Compound & Symmetry & Method & Result \\
\hline
La2Ag2Ga & No. 12 & DFT-r2SCAN & La 5d PDOS at EF (states/eV/La atom) 1.16; La 4f PDOS at EF (states/eV/La atom) 0.13; Ag 4d PDOS at EF (states/eV/Ag atom) 0.071; Ga 4s PDOS at EF (states/eV/Ga atom) 0.029; Ga 4p PDOS at EF (states/eV/Ga atom) 1.05 \\
Sb4Te2Se & No. 166 & r2SCAN+rVV10 & Sb 5s PDOS at EF (states/eV/Sb atom) 0.006; Sb 5p PDOS at EF (states/eV/Sb atom) 0.043; Te 5s PDOS at EF (states/eV/Te atom) 0.006; Te 5p PDOS at EF (states/eV/Te atom) 0.021; Se 4p PDOS at EF (states/eV/Se atom) 0.004 \\
Pd2In & No. 62 & DFT-r2SCAN & Pd 4d PDOS at EF (states/eV/Pd atom) 0.29; In 5s PDOS at EF (states/eV/In atom) 0.093; In 5p PDOS at EF (states/eV/In atom) 0.40 \\
TiRh4Zn2Ge & No. 123 & DFT-r2SCAN & Ti 3d PDOS at EF (states/eV/Ti atom) 0.45; Rh 4d PDOS at EF (states/eV/Rh atom) 0.28; Zn 3d PDOS at EF (states/eV/Zn atom) 0.005; Ge 4s PDOS at EF (states/eV/Ge atom) 0.018; Ge 4p PDOS at EF (states/eV/Ge atom) 0.19 \\
AuTi4N2S & No. 187 & DFT-r2SCAN & Au 5d PDOS at EF (states/eV/Au atom) 0.23; Ti 3d PDOS at EF (states/eV/Ti atom) 1.16; N 2p PDOS at EF (states/eV/N atom) 0.096; S 3p PDOS at EF (states/eV/S atom) 0.084 \\
Ba4PtAg & No. 123 & DFT-r2SCAN & Ba 5d PDOS at EF (states/eV/Ba atom) 0.82; Pt 5d PDOS at EF (states/eV/Pt atom) 0.054; Ag 4d PDOS at EF (states/eV/Ag atom) 0.026 \\
PtNb8Se20 & No. 12 & r2SCAN+rVV10 & Pt 5d PDOS at EF (states/eV/Pt atom) 0.25; Nb 4d PDOS at EF (states/eV/Nb atom) 0.52; Se 4p PDOS at EF (states/eV/Se atom) 0.11 \\
V6CrCo & No. 200 & DFT-r2SCAN & V 3d PDOS at EF (states/eV/V atom) 0.83; Cr 3d PDOS at EF (states/eV/Cr atom) 0.93; Co 3d PDOS at EF (states/eV/Co atom) 0.59 \\
BaZn5 & No. 191 & DFT-r2SCAN & Ba 5d PDOS at EF (states/eV/Ba atom) 0.86; Zn 3d PDOS at EF (states/eV/Zn atom) 0.007 \\
MgW2Rh9 & No. 123 & DFT-r2SCAN & W 5d PDOS at EF (states/eV/W atom) 0.45; Rh 4d PDOS at EF (states/eV/Rh atom) 0.60 \\
Pu5Ga3 & No. 140 & DFT-r2SCAN & Pu 6d PDOS at EF (states/eV/Pu atom) 0.33; Pu 5f PDOS at EF (states/eV/Pu atom) 1.16; Ga 4s PDOS at EF (states/eV/Ga atom) 0.025; Ga 4p PDOS at EF (states/eV/Ga atom) 0.34 \\
RuIr3 & I4/mmm & DFT-r2SCAN & Ru 4d PDOS at EF (states/eV/Ru atom) 0.94; Ir 5d PDOS at EF (states/eV/Ir atom) 0.73 \\